{"compound": "tetragonal MoZnSr2O6", "method": "r²SCAN", "clamped-ion permittivity ε∞ computed with the r2SCAN functional": 4.83}
{"compound": "cubic ZnBa2TeO6", "space_group": "Fm-3m, #225", "method": "r²SCAN", "clamped-ion permittivity ε∞ computed with the r2SCAN functional": 4.28}
{"compound": "hexagonal In2TeSe", "space_group": "P-6m2, #187", "method": "r²SCAN", "clamped-ion permittivity ε∞ computed with the r2SCAN functional": 8.44}
{"compound": "trigonal GaSiO3", "space_group": "P-31m, #162", "method": "r²SCAN", "clamped-ion permittivity ε∞ computed with the r2SCAN functional": 3.30}
{"compound": "tetragonal BeMgTe2", "space_group": "I-42d, #122", "method": "r²SCAN", "clamped-ion permittivity ε∞ computed with the r2SCAN functional": 5.94}
{"compound": "tetragonal Ba3SiO5", "space_group": "I4/mcm, #140", "method": "r²SCAN", "clamped-ion permittivity ε∞ computed with the r2SCAN functional": 3.55}
{"compound": "triclinic SrSi7P10", "space_group": "P1, #1", "method": "r²SCAN", "clamped-ion permittivity ε∞ computed with the r2SCAN functional": 10.17}
{"compound": "kesterite ZnAg2SiSe4", "method": "r²SCAN", "clamped-ion permittivity ε∞ computed with the r2SCAN functional": 7.04}